Computed values

mottramite (PbCuVO4(OH)) / r2SCAN meta-GGA / NN O–H separation: 0.99 Å / NN V–O separation: 1.68 Å / NN Cu–O separation: 1.94 Å / NN Pb–O separation: 2.48 Å
Sc2NiSn6 (Cmmm) / r2SCAN meta-GGA / NN Ni–Sn separation: 2.67 Å / closest Sn–Sn contact distance: 2.92 Å / NN Sc–Sn separation: 3.08 Å
SrCrO(AsO4) (C2/c) / r²SCAN+U / NN As–O separation: 1.70 Å / NN Cr–O separation: 1.88 Å / NN Sr–O separation: 2.36 Å
Pd5Ga2Ge (Pbam) / r2SCAN meta-GGA / NN Pd–Ge separation: 2.45 Å / NN Pd–Ga separation: 2.52 Å